Computed values

According to DFT-PBEsol, tetragonal Hf₂Co₂Zn [#127] has a formation energy per atom of -0.3 eV atom⁻¹.
According to DFT-r2SCAN, trigonal ZrHfSnS₆ [#156] (remark: doubtful: it includes the strain energy of another functional's geometry) has a formation energy per atom of -1.4 eV atom⁻¹.
According to SOGGA, triclinic C₈H₅ClP₄ [#2] (remark: doubtful: it includes the strain energy of another functional's geometry) has a formation energy per atom of 0.3 eV atom⁻¹.
At the rev-vdW-DF2 level, monoclinic LiCdBr₃ [#12] shows a formation energy per atom of -1.3 eV atom⁻¹.
According to DFT-HSE06, rhombohedral LaZrP₂ [#166] (remark: doubtful: it includes the strain energy of another functional's geometry) has a formation energy per atom of -1.6 eV atom⁻¹.
At the DFT-PBEsol level, orthorhombic PtAu₂Cu₄ [#65] shows a formation energy per atom of 0.0 eV atom⁻¹.
At the revTPSS level, Li4WO5 [I4] (remark: doubtful: it includes the strain energy of another functional's geometry) shows a formation energy per atom of -2.1 eV atom⁻¹.
At the DFT-PBEsol level, orthorhombic MoFeIr₂ [#47] (remark: not the ground state) shows a formation energy per atom of -0.2 eV atom⁻¹.
At the DFT-PBEsol level, cubic NiSeS [#198] shows a formation energy per atom of -0.3 eV atom⁻¹.
At the DFT-r2SCAN level, tetragonal BaAlSiF [#129] shows a formation energy per atom of -1.8 eV atom⁻¹.
At the DFT-PBEsol level, tetragonal Ta₂Pt₂AlIn [#115] shows a formation energy per atom of -0.5 eV atom⁻¹.
At the SevenNet-l3i5+D3(BJ) (machine-learned potential) level, orthorhombic H₅PCl₂ [#44] shows a formation energy per atom of -0.3 eV atom⁻¹.